First-principles data

compound  space group  theory  crystal density [g/cc]  average nearest-neighbor distance ⟨dNN⟩ [Å]  a-axis length [Å]  b lattice parameter [Å]  c-axis length [Å]  angle β between the conventional lattice vectors a and c [degrees]
AgH4C2N3O2  P21/c, #14  rVV10  2.654  1.212  3.889  15.91  8.914  107.7